According to ωB97X-D3(BJ), VCl$_{4}$ + SiF$_{2}$ → V(SiClF$_{2}$)Cl$_{3}$ (insertion, gas phase) has a charge on the vanadium centre in the product by Hirshfeld partitioning of 0.28 e and a charge on the silicon centre in the product by Hirshfeld partitioning of 0.38 e.